First-principles data

[r²SCAN+rVV10] Rb4Y3PaS8 (R-3m): μ_0M_s = 0.044 T, DOS spin polarization at EF = 69 %
[r2SCAN] Ba3Ca4Sr (Pmn21): μ_0M_s = 0.001 T, DOS spin polarization at EF = 45 %
[r²SCAN+rVV10] Cr2Na3PaTe6 (C2/m): μ_0M_s = 0.28 T, DOS spin polarization at EF = 100 %
[r2SCAN] Cs2Cu3F12Hg (C2/m): μ_0M_s = 0.065 T, DOS spin polarization at EF = 54 %